Calculated properties

Crystal  Space group  Case  Theory  Remark  Substitutional energy [eV]
HfSe  #109  titanium-for-hafnium substitution, 1 out of 18  SevenNet-l3i5+D3(BJ) (machine-learned potential)  -  -0.02
HfRh$_4$Zn$_2$Si  #123  arsenic-for-silicon substitution, 1 out of 4  HSE06  -  1.37
ZrSe$_3$  #11  germanium-for-selenium substitution (site 2 of 3), 1 out of 24  SG4  doubtful: it includes the strain energy of another functional's geometry  0.65
LaNbO4  I41/a  As substituting for Nb, 1 in 10  SCAN+rVV10  doubtful: it includes the strain energy of another functional's geometry  5.11
MgLaPd$_2$Ga  #119  lead-for-gallium substitution, 1 out of 5  r2SCAN+rVV10  -  0.54
La$_3$AlO  #221  sulfur-for-oxygen substitution, 1 out of 8  HSE06  doubtful: it includes the strain energy of another functional's geometry  2.92
In$_6$PAs$_2$Sb$_3$  #156  sulfur-for-phosphorus substitution, 1 out of 4  MS0  doubtful: it includes the strain energy of another functional's geometry  -0.21
CdSnPSb  #24  indium-for-tin substitution, 1 out of 8  HSE06  -  0.16
PbGeTeO6  P312  S substituting for Te, 1 in 6  r2SCAN+rVV10+SOC  -  1.38
CaSc$_2$Pt$_3$  #123  cadmium-for-calcium substitution, 1 out of 4  r²SCAN  -  0.95
Ru3Sn7  Im-3m  Cd substituting for Sn (4-fold site), 1 in 28  r2SCAN+D3(BJ)-ATM  doubtful  0.84
CsK$_4$CuO$_2$Se  #123  nitrogen-for-oxygen substitution, 1 out of 8  r²SCAN  -  4.57
Mg$_2$Ir$_5$AlB$_2$  #127  platinum-for-iridium substitution (4-fold site), 1 out of 20  PBEsol  -  -0.06
Hf$_4$FeGa  #124  aluminum-for-gallium substitution, 1 out of 4  LDA  doubtful: it includes the strain energy of another functional's geometry  0.52
15R-SiC  R3m  O substituting for C (site 2 of 5), 1 in 35  optB88-vdW  doubtful: it includes the strain energy of another functional's geometry  -0.05
Ba$_2$ZnSi$_3$  #69  magnesium-for-zinc substitution, 1 out of 4  PBEsol  -  0.57
HfZr$_2$SSe$_5$  #156  bromine-for-selenium substitution (site 3 of 5), 1 out of 20  SevenNet-l3i5 (machine-learned potential)  doubtful: it includes the strain energy of another functional's geometry  -0.28
Bi4Si3O12  I-43d  Cr substituting for Si, 1 in 6  revTPSS  doubtful: it includes the strain energy of another functional's geometry  3.78
LaScZn$_2$  #123  hafnium-for-lanthanum substitution, 1 out of 8  PBEsol  -  0.87
Ta$_2$GaC MAX phase  -  germanium-for-gallium substitution, 1 out of 8  HSE06  doubtful  0.37
Mg2MnO3  C2/m  In substituting for Mg, 1 in 8  AM05  doubtful: it includes the strain energy of another functional's geometry  4.65
Cr3CN  Cmcm  P substituting for N, 1 in 6  r²SCAN  -  2.87
RbScTe$_2$  #166  bismuth-for-tellurium substitution, 1 out of 14  r2SCAN+D3(BJ)-ATM  doubtful: the k-mesh, or the interpolation on it, may be too coarse  2.48
TaWSe2Te2  P3m1  Cl substituting for Se (site 2 of 4), 1 in 12  HSE06  doubtful: it includes the strain energy of another functional's geometry  -0.59
Ti$_3$Al  #194  yttrium-for-titanium substitution, 1 out of 18  r2SCAN+SOC  -  1.40
Pb$_4$Sn$_3$S$_4$Se$_3$  #8  phosphorus-for-selenium substitution (site 1 of 3), 1 out of 9  HSE06  doubtful: it includes the strain energy of another functional's geometry  1.24
Pb$_2$Sn$_2$Se$_3$Te  #47  bismuth-for-tin substitution, 1 out of 8  r²SCAN  doubtful  0.58
monoclinic ZnWO$_4$  -  iron-for-zinc substitution, 1 out of 4  MS0  doubtful: it includes the strain energy of another functional's geometry  0.28
MgYCu  Pbcm  In substituting for Mg, 1 in 8  SG4  -  -0.83
Y$_2$Ir$_3$Rh  #166  gold-for-rhodium substitution, 1 out of 4  LDA  doubtful: it includes the strain energy of another functional's geometry  0.44
TiMo2AlC2  P63/mmc  Re substituting for Mo, 1 in 16  r²SCAN  -  0.44
Ba$_2$Zn$_6$Sn$_3$  #157  cesium-for-barium substitution, 1 out of 6  PET-OMat-S (machine-learned potential)  -  1.78